Q: What does HISS give for Ta on Hf's site in monoclinic HfO2 [P21/c] (net spin 1 μB at charge 0 and 2 μB at charge -1) (remark: the host also self-traps holes; such values missed their lab check)?
A: The 0 K emission peak width (FWHM) for capture of a VBM hole by the -1 charge state is 0.56 eV.

Task: estimate the r2SCAN result for Au on Si's site next to interstitial F in diamond cubic Si [Fd-3m] (net spin 0 μB at charge +2 and 1 μB at charge +1) (remark: it has rearranged away from the named sites; one charge would lose its carrier to a band; such values missed their lab check).
Answer: full width at half maximum of the emission band at 0 K for electron capture at charge +2 0.05 eV

Q: What does HSE06 give for the point defect Ti_i in 4H-silicon carbide [P63mc] (M_tot = 1 μ_B at q = +3, M_tot = 2 μ_B at q = +2) (remark: such values missed their lab check)?
A: The full width at half maximum of the emission band at 0 K for electron capture at charge +3 is 0.40 eV.

Q: What does HISS give for a vacancy of Ga in wurtzite GaN [P63mc] (net spin 1 μB at charge -2 and 0 μB at charge -3) (remark: such values missed their lab check)?
A: The full width at half maximum of the emission band at 0 K for electron capture at charge -2 is 0.46 eV and the 0 K emission peak width (FWHM) for capture of a VBM hole by the -3 charge state is 0.44 eV.